Calculated properties

| Crystal | Space group | System | Functional | Remark | Result |
|---|---|---|---|---|---|
| Pb2Mg2SSe3 | P4mm, No. 99 | +3% biaxial strain in the (110) plane, other dimensions held | SG4 | - | hole effective mass mh* harmonically averaged over directions 0.258 m_0; strain energy 16.53 meV per atom; mean in-plane stress σ∥ (positive = tensile) 3.230 GPa |
| GaBiN | R-3m, No. 166 | - | r²SCAN+rVV10 | - | volume 18.8 Å^3/atom |
| Ag4Au4Al | Cm | -1% biaxial strain in the (001) plane | HSE | - | volume 17.2 Å^3/atom |
| NiAg2CuIn2 | P3m1 | - | r²SCAN | - | DOS near EF (about ±0.2 eV) 0.310 states/eV per atom |
| monoclinic ZrO2 | P21/c | +4.5% shear strain between [010] and [100] | LAK | doubtful: the k-points may have missed a band edge, or a crossing of bands | effective mass of electrons 2.19 m_0 |
| Zr3GeP | Cm | Cm order with 50% unlike pairs | r²SCAN | - | ρ 6.202 g/cm^3; ⟨dNN⟩ 2.561 Å; cell parameter a 7.424 Å; cell length b 18.87 Å; c 6.064 Å; lattice parameter β (conventional cell) 107.9 ° |
| Mg2InSbO6 | R3, No. 146 | +2% uniaxial strain along [0001] | sX-LDA | - | onset energy of strong light absorption (abs. coeff. 10/μm) 4.682 eV; R at 589 nm 9.292 %; optical constant n at 589 nm 1.877; Im(ñ) at 589 nm 0.000; optical constant n at 193 nm 2.025; Im(ñ) at 193 nm 0.519 |
| In2Al4N3As3 | Cm, No. 8 | - | MACE-MPA-0 (machine-learned potential) | doubtful: it relaxed to a cell whose proportions differ from the given one's by over 8% | volume 17.6 Å^3/atom |
| Ti2Si2CrC5 | P3m1, No. 156 | - | r²SCAN | - | calculated energy gap 0.39 eV |
| Ca3Ti2O7 | Imm2 | - | DFT-LDA | - | effective mass of electrons 1.04 m_0 |
| CaNb2Se6 | C2/m, No. 12 | - | DFT-LDA | doubtful: the gap is so narrow that the bands may be inverted | hole effective mass mh* harmonically averaged over directions 0.253 m_0 |
| C3H5N9 | P-1, No. 2 | +2% biaxial strain in the (001) plane, other dimensions held | r²SCAN+D3(BJ) | - | strain energy 1.287 meV per atom; mean in-plane stress σ∥ (positive = tensile) 1.062 GPa |